{"formula": "BaSnSe2Te", "case": "atomically thin sheet", "xc": "optB86b-vdW", "D(E) averaged from about 0.2 eV below to about 0.2 eV above EF [states/eV per atom]": 1.274}
{"formula": "L12 YIn3", "xc": "PBE", "D(E) averaged from about 0.2 eV below to about 0.2 eV above EF [states/eV per atom]": 0.465}
{"formula": "RuNiTi2", "sg": "P4/mmm", "case": "at 6 GPa", "xc": "rSCAN", "D(E) averaged from about 0.2 eV below to about 0.2 eV above EF [states/eV per atom]": 0.945}
{"formula": "LaY", "sg": "P3m1", "xc": "r²SCAN", "D(E) averaged from about 0.2 eV below to about 0.2 eV above EF [states/eV per atom]": 1.494}